W₄Te₅S₃ (#8); optPBE-vdW (remark: doubtful); average electron effective mass 0.47 m_e
MgHgGa₂Al₂S₆Se₂ (#1); r2SCAN meta-GGA; average electron effective mass 0.23 m_e
TeSe2 (C2/m); HSE06+D3 (remark: doubtful: it relaxed to a cell whose proportions differ from the given one's by over 8%); average electron effective mass 0.24 m_e
Sr₄TaSbN₂O₆ (#38); DFT-LDA; average electron effective mass 0.51 m_e
Mg₂NiBr₆ (#12), two-dimensional crystal, 1 layer; HSE03 (remark: doubtful); average electron effective mass 2.33 m_e
MgZn₃Cd₂S₂Se₄ (#8); GGA-PBEsol; average electron effective mass 0.12 m_e
Sn₃Pt₂S₁₀ (#12); HSE06+D3(BJ); average electron effective mass 0.73 m_e
In₂TeSe (#8); r²SCAN+D3(BJ) (remark: doubtful: it relaxed to a cell whose proportions differ from the given one's by over 8%); average electron effective mass 0.19 m_e
Cs₂LaBiSe₄ (#10); HSE06 hybrid DFT; average electron effective mass 0.33 m_e
AgZn₂GaSe₄ (#42); r2SCAN meta-GGA; average electron effective mass 0.11 m_e
Bi₂S₂Te (#166); optB86b-vdW; average electron effective mass 0.16 m_e
Cd₄SeSPo₂ (#82); r²SCAN-L (remark: doubtful: the gap is so narrow that the bands may be inverted); average electron effective mass 0.03 m_e
In₃GaSbAs₃ (#6); HISS+SOC; average electron effective mass 0.05 m_e
Si3GeC2 (Cmc21); GGA-PBEsol; average electron effective mass 0.30 m_e
Hg₄Sr₃ZnO₈ (#166); r2SCAN meta-GGA; average electron effective mass 0.57 m_e
Fr₂GeAs₂ (#72); r2SCAN meta-GGA; average electron effective mass 0.17 m_e
Li₄Ge₂S₃O₃ (#1); r2SCAN meta-GGA; average electron effective mass 0.43 m_e
CsHg₂GaSe₄ (#23); MS0; average electron effective mass 0.29 m_e
K₂LiRhH₆ (#225); HSE06 hybrid DFT; average electron effective mass 0.60 m_e
Mg₂AlGa₃S₄Se₄ (#1); GGA-PBEsol; average electron effective mass 0.22 m_e
V₄Co₄Si₃Ge (#215); GGA-PBEsol; average electron effective mass 0.35 m_e
Ba₄H₄Se₄I₃Br (#8); r2SCAN meta-GGA (remark: doubtful); average electron effective mass 0.73 m_e
Y₃AlInN₅ (#44); r2SCAN meta-GGA; average electron effective mass 0.36 m_e
SiP (#160); HLE17; average electron effective mass 0.38 m_e
Ba₆Au₃As₂P (#71); AM05 (remark: doubtful); average electron effective mass 0.12 m_e
SbTeCl (P3m1), sheet, 2 layers; TASK; average electron effective mass 0.18 m_e
CsRhSe₂ (#164); r2SCAN meta-GGA (remark: doubtful); average electron effective mass 0.41 m_e
PbSb2O6-type CaSb₂O₆ (#162); AM05; average electron effective mass 0.41 m_e
NbIrPb (F-43m); HISS; average electron effective mass 0.30 m_e
Ba₄Zn₂BiSb₃ (#8); r2SCAN meta-GGA; average electron effective mass 0.16 m_e
CdZn₄Se₄Te (#44); HSEsol; average electron effective mass 0.11 m_e
InGa₅Se₅S (#8); r²SCAN+D3(BJ); average electron effective mass 0.15 m_e